{"compound": "Ti6In2O", "space_group": "P-3m1", "method": "DFT (r2SCAN)", "E_form [eV per atom]": -0.84}
{"compound": "Cs2K2HgSb2", "space_group": "R-3m", "method": "hybrid DFT (HSE06)", "E_form [eV per atom]": -0.52}